First-principles data

Calculations on YSc2Al2N5 (space group C2/m) with SCAN yield a theoretical band gap of 1.18 eV. With rev-vdW-DF2, we obtain for Ta2Hf2S5Se3 (space group P3m1) (at 1.5 GPa) a theoretical band gap of 0.00 eV.